{"compound": "2H-aluminum nitride", "system": "K_Al, charge +1, spin 3/2, about C3v symmetry, nucleus: Al with 4 N at 1.86 to 1.89 Å, 1.89 Å from the atom with the most spin, mean of 6 alike", "method": "DD-PBE0 on HSE06 geometries", "remark": "a state with opposed spins is lower; the ground state is unsure; the isotropic part lacks core polarization", "²⁷Al Fermi contact coupling A_iso [MHz]": -9.33, "²⁷Al anisotropic hyperfine constant b (A∥ = a + 2b) [MHz]": 0.26}